{"formula": "Rb2SrCd2O4", "sg": "No. 12", "xc": "r²SCAN", "hole eff. mass (b direction) [mₑ]": 3.2, "hole effective mass along [10−1] [mₑ]": 3.4, "effective hole mass along a direction tilted 22° from the normal to the a–b plane [mₑ]": 9.7}